DFT results

formula, symmetry, system, theory, remark, result
PtHg, "P4/mmm, tetragonal", -, r2SCAN, -, mean density of states in a window of roughly ±0.2 eV centred on EF 0.248 states/eV per atom; ⟨vF⟩ 11.21 10⁵ m/s
Ga2SSe2, "Cc, monoclinic", "V_Se^{0} center (site 1 of 2), simulation box of 30 atoms", evGW0@r2SCAN, -, calculated widest band gap in the vicinity of the Fermi level 2.679 eV; calculated E_LUMO − E_HOMO 2.679 eV
C40 CrSi2 (0001), -, 12.6 Å thick film, SevenNet-l3i5 (machine-learned potential), -, surface energy 1.42 J m-2
Ba3Zn4Ge2 (010), "C2/m, monoclinic", 8.8 Å thick film, PBEsol, -, surface energy 0.77 J m-2
Mn2ZnO6, P-31m, "neutral O vacancy, 27-atom cell, from the pure elements", HSE06, doubtful: it includes the strain energy of another functional's geometry, defect formation energy -0.94 eV
CaZnCdTeO6, "R3, rhombohedral", -, SevenNet-0 (machine-learned potential), -, Debye temperature from elastic constants 412.0 K
Mg3LaAl8, P3m1, -, HISS, -, bulk modulus B0 67 GPa
SbAsTe3, C2/m, "Si substituting for Sb, 1 in 6", PET-OMat-S (machine-learned potential), doubtful: it includes the strain energy of another functional's geometry, substitutional energy 0.52 eV
Cd2ZnS3, "P6_3mc, hexagonal", -, HSE12, -, calculated minimum direct band gap 2.710 eV
FrSrF3, "Pm-3m, cubic", "V_F^{0} center, 35-atom simulation cell, with respect to the elemental phases", r2SCAN, -, defect formation energy 6.52 eV
RhPoBr, "C2/m, monoclinic", "sheet, 1 ML", r2SCAN+rVV10, -, calculated minimum direct band gap 1.340 eV
CaY3, "P6_3/mmc, hexagonal", "Hf_Ca center, 1 out of 6", r2SCAN, -, mean density of states in a window of roughly ±0.4 eV centred on EF 1.646 states/eV per atom